According to RPBE//rev-vdW-DF2, the surface reaction CCHCHCHC(C)CHC(ads) + O(ads) → CCHC(C)CHCCHC(ads) + OH(ads) on Ru(10-11) has an activation energy E_a (reference: reactants adsorbed separately) of 1.53 eV.

At the r2SCAN+rVV10//rev-vdW-DF2 level, the surface reaction MoCl5(ads) + Al(ads) → MoCl4(ads) + AlCl(ads) on Mo(321) (remark: the same calculation in rev-vdW-DF2 missed its lab check; the barrier may be far too high, as the path may not begin at the reactant's lowest pose) shows an activation energy E_a (reference: reactants adsorbed separately) of 0.96 eV.